Simulation summary

- ordered Sc0.125Al0.875N (Cm), Cl atom occupying a N lattice site, atomically ordered alloy, substitution at the 2a Wyckoff site, 4 neighbouring Al atoms, average site–Al distance 1.94 Å: DFT-HSE06 (remark: not converged with the cell's size; the host's gap may be too narrow) (0/−1) acceptor level above the valence band 5.23 eV, (0/−1) acceptor level below the conduction band 0.15 eV
- free-standing (110) film of 5 cation layers cut from zinc blende (F-43m) AlN, indices based on a 4.4 × 4.4 × 4.4 Å unit cell, bare surfaces: HSE06 on r²SCAN+rVV10 geometries (remark: not checked against measurements) surface energy σ (mean of both faces) 2.46 J m⁻², energy relative to bulk wurtzite (P63mc) 878.2 meV per cation, energy of the crystal that it was cut from relative to the bulk wurtzite (P63mc) phase 51.5 meV per cation, absolute vacuum-level difference between the two surfaces 0.00 eV
- low-density non-crystalline InGaZnO4 (mass density 4.75 g/cm³), Ga atom (bonded to 4 O at 1.81 to 1.90 Å), defect-free, melt-quenched sample 5: r²SCAN with semicore states (remark: such values missed their lab check; a learned potential made the glass) ⁷¹Ga QCC (C_Q) 20.1 MHz
- the aqueous equilibrium [La(HO2)(H2O)7]²⁺ + HO2⁻ ⇌ [La(HO2)2(H2O)5]⁺ + 2 H2O, ligand, in any protonation state: peroxide: ωB97M-V/SMD//B3LYP-D4 with 12 explicit outer waters (remark: this method missed its lab check; the method's mean absolute error on like measurements is 1.8 log units) log10 K_assoc at T = 25 °C 1.4, Δ_rG⦵(25 °C) -7.9 kJ/mol
- polar orthorhombic (Pca21) Hf0.5Zr0.5O2 with Mg on 3.12% of the cation sites and compensating vacancies on 1.56% of the O sites, (001) film at -1% biaxial strain, one quasi-random Zr16Hf15MgO63 cell, single domain, axis 1 the long one and 3 along the polarization as counted from fluorite: DFT-r2SCAN (remark: not checked against measurements) piezoelectric charge constant d33,f of a clamped film, perpendicular to the film plane -2.09 pm/V
- antipolar Pbca HfO2 (100) slab in vacuum (12 cation layers), indices based on a 10.0 × 5.2 × 5.0 Å unit cell, bare surfaces: PBEsol on r²SCAN+rVV10 geometries (remark: not checked against measurements) surface energy σ (mean of both faces) 1.95 J m⁻², relative energy ΔE referenced to monoclinic P21/c bulk 308.6 meV per cation, parent-crystal ΔE vs. bulk monoclinic (P21/c) 42.3 meV per cation, absolute vacuum-level difference between the two surfaces 0.00 eV
- gas-phase dissociation IrCp(NMe3) → IrCp + NMe3: B2GP-PLYP-D3(BJ)//ωB97X-D3(BJ) (remark: not checked against measurements) bond dissociation energy (BDE) at 0 K 1.92 eV
- amorphous oxide with a metal composition of In:Ga:Zn = 3:1:2, Zn atom (bonded to 4 O at 1.90 to 2.07 Å), defect-free, melt-quenched sample 6: HSE06 on r²SCAN geometries (remark: such values missed their lab check; a learned potential made the glass) nuclear quadrupole coupling constant C_Q of ⁶⁷Zn 19.1 MHz
- monoclinic (P21/c) HfO2 with Y on 6.25% of the cation sites and F on 3.12% of the anion sites, stress-free, one quasi-random Hf30Y2O62F2 cell: DFT-HSE06 (remark: not checked against measurements) one third of the trace of the optical dielectric tensor 4.18
- AlSb (F-43m), Si on Sb's site, charge -1, no free-carrier scattering, 1e20 defects/cm³: HSE06 (partly with r²SCAN force constants) + T-matrix and Boltzmann transport (remark: the same calculation in r2SCAN missed its lab check on dopants that give free carriers) LTC at 300 K with the defect modelled solely by its mass difference ΔM 35.7 W/m·K
- zincblende Si0.5Ge0.5, Rh atom occupying a Si lattice site, ordered phase of the alloy, minimum-energy defect configuration at each q: DFT-HSE06 (remark: the same atoms are lower as another defect; not checked against measurements) ΔE^f (q = 0, hydrostatic, ΔV/V_0 = -1.5%) -12 meV, ΔE^f (q = 0, hydrostatic, ΔV/V_0 = +1.5%) 11 meV, ΔE_f at -2% biaxial strain in the (001) plane, lowest-energy defect orientation, q = 0 -165 meV, ΔE_f at +2% biaxial strain in the (001) plane, lowest-energy defect orientation, q = 0 -68 meV, strain-induced shift in formation energy for the lowest-energy defect orientation, uniaxial stress along [110], -1% strain, q = 0 -35 meV, strain-induced shift in formation energy for the lowest-energy defect orientation, uniaxial stress along [110], +1% strain, q = 0 -61 meV
- isolated neutral Cr–Ir atom pair, lowest state found, E(AB) − E(A) − E(B): scalar-relativistic MP2 (remark: not checked against measurements; lacks spin-orbit coupling, which matters here) V(r = 1 Å) 132.2 eV, V(r = 1.1 Å) 76.90 eV, V(r = 1.2 Å) 43.05 eV, V(r = 1.8 Å) -1.607 eV
- wet-chemical oxidation of the Ge-H bond in GeH(GeH3)2-H (cluster model for Ge) with an aqueous H2O2 solution, no further explicit waters, etchant at 1 mol/L, one-step oxidation: B3LYP-D4/C-PCM (remark: this method missed its lab check; a closed shell was kept, though an open one is lower; B3LYP-D4 and ωB97M-V disagree, so the saddle may be misplaced; ωB97M-V's barriers for Ge and SiGe are far above those from measured etch rates) rise in G at 25 °C evaluated between the same two points as the ωB97M-V barrier 109.0 kJ/mol
- Aurivillius-phase strontium bismuth tantalum oxide (Cmc2_1), Sb atom occupying a Sr lattice site: DD-RSH-CAM (+3/+1) transition level above the valence band 1.75 eV, (+3/+1) transition level below the conduction band 2.72 eV
- otherwise H-passivated (110) surface of Si, band of the symmetric Si-H stretch of SiH3 bonded to Si (one mode per cell) at the reacting site before the step SiH3* → SiH* + H2(g) (at two bonded surface atoms (Si-SiH3 and Si-H)), supercell cross-section 1.3 nm²: DFT-PBEsol harmonic vibrational frequency 2123 cm⁻¹
- antipolar orthorhombic (Pbca) HfO2 with In on 6.25% of the cation sites and Nb on 6.25% of the cation sites, stress-free, one quasi-random Hf28In2Nb2O64 cell: r²SCAN+rVV10 (remark: not checked against measurements) energy relative to the polar o-phase (Pca2_1) -16.7 meV per formula unit